Computed values

crystal & symmetry & case & functional & remark & result \\
\hline
MgIrP & P2$_{1}$/c & platinum on the iridium site ($\mathrm{Pt_{Ir}}$), 1 in 8 & LDA & doubtful: it includes the strain energy of another functional's geometry & substitution energy 0.01 eV \\
Sc$_{2}$NiAg(110) & P4/mmm & 9.0 Å film & r2SCAN & - & work function Φ 3.40 eV \\
YNbIr$_{2}$Sb$_{2}$(110) & Pmn2$_{1}$ & 8.0 Å film & TASK & - & electron affinity 3.11 eV \\
Co$_{2}$NiCuAl$_{4}$ & P4mm & manganese on the cobalt site ($\mathrm{Mn_{Co}}$) (site 2 of 2), 1 in 8 & PBEsol & - & density of electronic states g(E) within roughly 0.4 eV on either side of the Fermi level 0.452 states/eV per atom \\
Bi$_{2}$O$_{2}$Te & I4/mmm & magnesium on the bismuth site ($\mathrm{Mg_{Bi}}$), 10% Mg & HSE06 & doubtful: the cell isn't fully relaxed & calculated widest gap in the density of states around E$_{F}$ 0.330 eV; calculated electronic gap between occupied and empty levels 0.000 eV \\
Y$_{2}$Cu$_{2}$O$_{5}$(100) & C2/m & 22.9 Å film & HSE06 & doubtful: it includes the strain energy of another functional's geometry & surface energy γ 0.70 J m-2 \\
RuNi5 & Pmmn & (010) surface, 15.0 Å film & HISS & - & calculated band gap E$_{g}$ 0.00 eV \\
Al2PAs & P-6m2 & (11-20) surface, 9.1 Å film & HSE06 & doubtful: this k-mesh is coarse for a metal & electron affinity 3.95 eV \\